Simulation summary

| compound | symmetry | system | method | remark | local magnetic moment on the Mn atom in charge state +4, within its PAW sphere [Bohr magnetons] | local magnetic moment on the Mn atom in charge state +3, within its PAW sphere [Bohr magnetons] | local magnetic moment on the Mn atom in charge state +2, within its PAW sphere [Bohr magnetons] | local magnetic moment on the Mn atom in charge state 0, within its PAW sphere [Bohr magnetons] | local magnetic moment on the Mn atom in charge state -1, within its PAW sphere [Bohr magnetons] | local magnetic moment on the Mn atom in charge state -2, within its PAW sphere [Bohr magnetons] |
|---|---|---|---|---|---|---|---|---|---|---|
| HZO | P1̄ | Mn interstitial defect, chemically ordered alloy | DFT-r2SCAN | a lower state may be missing | 2.67 | 3.52 | 2.83 | 2.90 | 2.59 | 1.75 |